Calculated properties

Formula  Space group  Method  Voigt–Reuss–Hill shear modulus [GPa]  Modulus of elasticity (Hill average) [GPa]  ν_VRH  Polycrystalline P-wave velocity [km s⁻¹]  vt (polycrystal) [km s⁻¹]  Debye temperature from elastic wave velocities [K]
Ti₃Ta₃Ge₄  No. 38  PET-OMat-S (machine-learned potential)  91.71  231.5  0.262  5.361  3.044  396.6